MnCa₂Si₂ (C2/m, No. 12) by DFT (r2SCAN) -> net magnetization 0.00 Bohr magnetons per atom
NpCoRbN₃ (P1̄, No. 2) by DFT (r2SCAN) -> net magnetization 0.00 Bohr magnetons per atom